Computed values

compound & system & functional & remark & result \\
\hline
reaction Ir(EtCp)(cod)* + O* → Ir(cod)* + cyclo[C(CH2CH3)(O)CHCHCHCH]* on Ir(111) & cod: 1,5-cyclooctadiene & rev-vdW-DF2 & this method puts whole depositions too far uphill & ΔE$_{rxn}$ (species adsorbed separately) -2.42 eV \\
bare Cu(111) & reaction [C4H9S]* + Hf(OtBu)4 → OtBu* + [C4H9S]Hf(OtBu)3* (Hf(OtBu)4 = tetrakis(tert-butoxo)hafnium) at a full inhibitor layer of butanethiol (bound by BuSH → C4H9S* + ½ H2; 6.1 per nm²), 1.48 nm² cell, gas at 10 Pa & transition-state theory on r2SCAN+rVV10 & not checked against measurements; a higher saddle may lie on the way; a surface atom is drawn up, over an unknown barrier; an inhibitor lifts off the surface, over an unknown barrier; an unconfirmed saddle; with estimated vibrations & log10 of the prefactor of the reaction from the adsorbed state in s⁻¹ at 250 °C 12.7; log10 of the first-order rate constant for reaction of the adsorbed species, in s⁻¹, at 250 °C -17.3 \\
amorphous In-Ga-Zn-O (In:Ga:Zn = 2:1:3) & O atom (neighbours Ga at 1.90 Å (which has 5 O), Zn at 1.99 Å (4 O), Zn at 2.03 Å (4 O), In at 2.61 Å (6 O)), quenched sample no. 1, free of defects & r2SCAN ΔSCF & not checked against measurements; a learned potential made the glass & ΔBE(O 1s) relative to the O mean in the defect-free film 0.09 eV \\
heavily doped InAs (F-43m) with 3.7% substitution of As by Te ([Te] = 6.6×10²⁰ cm⁻³) & neutral dopants in a periodic supercell, lattice constants fixed at the undoped r2SCAN+rVV10 values, without SOC & DFT (r2SCAN) & not checked against measurements & E$_F$ − E$_C$ (rigid-band approximation, undoped host at the same electron concentration) 1.344 eV; g(E$_F$) of the undoped host in the rigid-band model at equal electron concentration 3.5e+21 per eV per cm³ \\
a-Al$_2$O$_3$ slab with 7.2 surface OH per nm² & reaction C4H4N* + H2 → pyrrole + H* at a full inhibitor layer of pyrrole (bound by pyrrole + OH* → C4H4N* + H2O; 2.7 per nm²), 1.11 nm² periodic slab model & optB88-vdW//r2SCAN+rVV10 & r2SCAN+rVV10 missed its lab check on layers' densities and losses; a higher saddle may lie on the way; one patch of a glass that a learned potential made; the slab has a lower form & ΔE‡ (from the adsorbed state) 1.85 eV; apparent activation energy relative to the separated reactants 1.72 eV \\
intrinsic stacking fault on the (111) plane of an fcc Ag$_{0.75}$Pd$_{0.25}$ random solid solution & without solute segregation & DFT (r2SCAN) & this method missed its lab check & specific fault energy 30.4 mJ/m² \\
Si(001)-2×1 with all other surface sites capped by H & band of the symmetric Si-H stretch of SiH3 bonded to Si (one mode per cell) at the reacting site after the step Si2H6(g) → Si2H5* + H* (at the two atoms of one dimer (bare Si and bare Ge)), slab model with a cell area of 2.4 nm² & r2SCAN+rVV10 & the product may have lower forms & average length of the stretching bonds 1.486 angstrom; bond-projected interatomic force constant in Cartesian coordinates 16.5 eV/Å² \\
a-Si$_2$N$_2$O (1.7 NH$_2$ nm⁻², 3.4 OH nm⁻², 3.4 NH nm⁻²) & etch step (*NH)2(*O)SiF + HCl(g) → (*NH)(*O)SiClF + *NH2 (HCl breaking the Si-N back bond), reactant geometry at the Si center: r(Si-F) = 1.59 Å, r(Si-O) = 1.64 Å, r(Si-N) = 1.69, 1.71 Å, the 1.71 Å bond dissociates, in-plane cell area 1.18 nm² & r2SCAN+rVV10 & one patch of a glass that a learned potential made; one site of one small amorphous model; the surface is metastable, as it has a lower form & calculated thin-slab energy gap before the reaction step, taking surface states into account 4.44 eV \\
reaction HCOOH* → CHOH* + O* on Rh(211) precovered with 1.7 hfac per nm² & 1.78 nm² cell, hfac: hexafluoroacetylacetonate & r2SCAN+rVV10//rev-vdW-DF2 & the same calculation in rev-vdW-DF2 missed its lab check on clean surfaces' barriers; the search may have missed a lower arrangement of the layer; any barrier to entering the layer is left out; the slab's lower magnetic state isn't used & transition-state energy relative to the gas-phase reactant -0.17 eV \\
atomic N adsorbed on bare anatase TiO2(101) & coverage 0.86 per nm² & ωB97M-V//r2SCAN+rVV10 & not checked against measurements & adsorption energy, defined as E(adsorbate/surface) − E(surface) − E(free adsorbate) -1.36 eV; E$_{ads}$ (vs. ½ N$_2$) 3.65 eV \\
methylated amorphous SiO$_2$ with 2.8 Si-CH$_3$/nm² and 1.4 OH/nm² (model of SiOCH) & SiH3(NSi2H6) adsorbed, 1.45 nm² periodic slab model & transition-state theory on ωB97M-V//r2SCAN+rVV10 & not checked against measurements; one patch of a glass that a learned potential made; the slab may have a lower form & Arrhenius desorption activation energy of the intact molecule at 250 °C 0.51 eV; log10(k$_{des}$/s⁻¹) for molecular desorption at 150 °C 10.6; log10(k$_{des}$/s⁻¹) for molecular desorption at 250 °C 11.8; log10(k$_{des}$/s⁻¹) for molecular desorption at 350 °C 12.5; log10(k$_{des}$/s⁻¹) for molecular desorption at 450 °C 13.1 \\
amorphous Si$_3$N$_4$ with areal densities of 4.3 × 10¹⁴ NH$_2$/cm² and 4.3 × 10¹⁴ NH/cm² & F atom (in C4F5; bonded to C; F-C 1.31 Å; one of 2 alike) of reacted hexafluorobutadiene (split into C4F5 (on N) and F (on Si)), adsorbed at a surface density of 0.86 × 10¹⁴ per cm² & HSE06 ΔSCF on r2SCAN+rVV10 geometries & its lab check passed, but had no case like this; one small patch, and a learned potential made the glass; the surface is metastable, as it has a lower form; other products may be lower & binding energy E$_b$ of the fluorine 1s level with respect to the vacuum level of the surface without adsorbates (calibrated to one measured line) 692.54 eV \\
gaseous BMe(NEt2)⁻ & singlet, anion of: (diethylamido)(methyl)boron & ωB97X-D3(BJ) & more diffuse functions might bind the anion more; the ion is at best metastable & distance from the boron centre to a ligand carbon atom 1.621 angstrom; internuclear separation R(B–N) 1.440 angstrom; angle subtended at B by C and N 113 degrees \\
isolated neutral Al–Sr atom pair & Φ = V/V$_C$, with V$_C$ the bare-nucleus Coulomb repulsion, lowest electronic state found & scalar-relativistic r2SCAN & not checked against measurements & screening function φ(1.8 Å) 0.00167; screening function φ(2 Å) 0.000926; screening function φ(2.2 Å) 0.000410; screening function φ(2.4 Å) 5.97e-05; screening function φ(2.6 Å) -0.000155; screening function φ(2.8 Å) -0.000259 \\
the aqueous oxidation of the Ge-Si bond of GeH(SiH3)2-SiH3 (a cluster model of SiGe) by H2O2 & 3 further explicit waters, etchant at 1 mol/L, an alternative to the lowest path found, multistep oxidation & PBE0-D3(BJ)/SMD//B3LYP-D4 & this method missed its lab check; ωB97M-V's barriers for Ge and SiGe are far above those from measured etch rates & Gibbs free energy barrier at 25 °C (largest rise from the reactants or any preceding minimum) 118.7 kJ/mol \\
H atom loss from gaseous SiHBrI to form SiBrI & - & ωB97M-V//ωB97X-D3(BJ) & not checked against measurements & 0 K bond dissociation energy 1.95 eV \\
polar orthorhombic (Pca21) Hf$_{0.5}$Zr$_{0.5}$O$_2$ with Y on 6.25% of the cation sites and F on 3.12% of the anion sites & cell relaxed to zero stress, single Hf$_{15}$Zr$_{15}$Y$_2$O$_{62}$F$_2$ SQS, all units switched together via the tetragonal structure & DFT (r2SCAN) & the same calculation in r2SCAN+rVV10 missed its lab check; real films switch at far lower fields & theoretical intrinsic coercivity from the steepest slope of the polarization-reversal path, forward 12.8 MV/cm; ideal coercive field from the steepest point of the switching energy profile, backward 11.8 MV/cm \\
intermediate in the aqueous cleavage of the Ga-O bond of Ga(OH)2(H2O)-OIn(OH)2(H2O) (a cluster model of an oxide of In, Ga, Zn or Sn, such as IGZO or ITO) by H2O2 (keeping its O-O bond) & 3 further explicit waters, etchant at 1 mol/L, a path on which the metal first binds the new group; at this point: with the bond whole and a new group other than water on the metal & B3LYP-D4/C-PCM & - & r(Ga–O_leaving) 1.898 angstrom \\
(111) slab in vacuum with 8 cation layers cut from bulk rhombohedral HfO$_2$ (space group R3) & indexed with a = 5.1 Å, b = 5.1 Å, c = 5.1 Å, no adsorbates, positive and negative faces defined by the polarization of the unrelaxed slab & r2SCAN+rVV10 & not checked against measurements; the film left that phase as it relaxed, and what it became depends on the search & average cation Bader charge in cation layer 7 (counted from the positive polar surface) 2.66 e; average cation Bader charge in cation layer 8 (counted from the positive polar surface) 2.64 e \\
bare Co(0001) & O atom (bonded to 3 Co of the surface) of reacted N2O (split into N2 (on Co) and O (on Co)), coverage 1.19 per nm² & r2SCAN ΔSCF on r2SCAN+rVV10 geometries & other products may be lower & binding energy of the O 1s photoemission line (zero at the Fermi level, calibrated using one measured line) 529.19 eV \\
Ir interstitial in a-Al$_2$O$_3$ & total charge +1, E$_F$ halfway between the band edges, sample mean over cells with the metal at each cell's lowest-energy site & DD-PBE0 on r2SCAN geometries & not checked against measurements; a learned potential made the glass; the glass settled further in some cells & incorporation energy relative to an isolated Ir atom -2.96 eV \\
aqueous [CrOF5]⁻ & octahedral, singlet & B3LYP-D4/C-PCM with no outer waters & - & shortest Cr–F bond length 1.787 angstrom; maximum Cr–F bond length 1.897 angstrom; chromium–oxo bond distance 1.551 angstrom \\
the reaction Mo(CH3)Cl3* → MoCl3* + CH3* on Mo(110) & - & harmonic transition-state theory on rev-vdW-DF2 & this method missed its lab check on barriers; a bond is so stretched that an adsorbate may be little more than its pieces; further bonds break past the saddle & log10 of the rate constant of the forward reaction in s⁻¹ at 200 °C 11.0; log10 of the rate constant of the forward reaction in s⁻¹ at 300 °C 11.4; log10 of the rate constant of the forward reaction in s⁻¹ at 400 °C 11.8 \\
thermal ALD of CoAl on Al/Co-terminated CoAl(110) from Co(Me-amd)2, then Al(CH3)3 & doses: 10 Pa for 2 s then 100 Pa for 10 s, with 5 s purges, Me-amd: N,N'-dimethylacetamidinate & a mean-field microkinetic model on r2SCAN+rVV10//rev-vdW-DF2 (worse than guessing on published processes) & this model missed its lab check; the model has no sink for the precursor's carbon, so any that stays limits growth; the precursor may be bound too weakly, as this method favours another spin; the slab's lower magnetic state isn't used; no growth of CoAl, with solid C favoured; that may be false, as this functional puts deposition too far uphill & net per-cycle Al growth at 100 °C 0.00 atoms/nm²; net per-cycle Co growth at 100 °C 0.00 atoms/nm² \\